Calculated properties

According to DFT-LDA, a two-dimensional structure of Ge2NBr [Pmn21, No. 31] (2L) has a cleaving energy of 0.2 J m-2.
According to DFT (PBE), a neutral vacant O site (site 2 of 4) in LuScTa2O8 [C2, No. 5] (24-atom simulation cell) has a calculated widest band gap in the vicinity of the Fermi level of 2.322 eV and a calculated highest occupied to lowest unoccupied eigenvalue gap of 1.115 eV.
According to r2SCAN meta-GGA, the (11-20) surface of HfNbC2 [P-6m2] (8.0 Å film) has a mean NN distance of 2.168 Å, a slab thickness between the outermost nuclei of 6.402 Å and a minimum distance between any two atoms of 2.071 Å.
At the DFT (PBE) level, the (110) surface of zincblende niobium(III) nitride [F-43m, No. 216] (11.8 Å thick) shows a density of states within about 0.2 eV of the Fermi energy of 0.539 states/eV per atom.
According to DFT (PBEsol), the (010) surface of Ti3MoN2 [Imm2, No. 44] (6.2 Å thick) has a vacuum work function of 3.6 eV.
According to SevenNet-0 (machine-learned potential), Li3Ga2AlO6 [C2/m] has an E_f of -2.2 eV/atom.
At the DFT (PBEsol) level, Ge2BiSbTe5 [Cm] shows a mass density of 6.750 g/cm3, a mean NN distance of 2.851 Å, a lattice parameter along the a axis of 13.44 Å, a lattice parameter b of 6.040 Å, a lattice parameter c of 9.468 Å and a conventional-cell β of 134.5 degrees.
According to MACE-MPA-0 (machine-learned potential), the (010) surface of Ga3AlAs4 [Cm] (8.2 Å film) has a specific surface energy of 0.6 J m-2.